Computed values

ωB97X-D3(BJ) predicts that gaseous GeH2MeCl⁺ (doublet, cation of: chloro(methyl)germane) has an angle between two Ge–H bonds of 124 °.